Hf2TiS3Se3 (P3m1); MACE-MPA-0+D3(BJ) (machine-learned potential); shear modulus (Hill average) 24.54 GPa; Young's modulus (Hill average) 59.56 GPa; elastic constant C11 128.6 GPa; elastic constant C12 24.52 GPa; elastic constant C13 8.55 GPa; elastic constant C33 34.92 GPa